First-principles data

Crystal, Space group, Functional, Calculated energy band gap [eV]
Ga₃N₇O₁₉, "R3, rhombohedral", HSE06 hybrid DFT, 4.0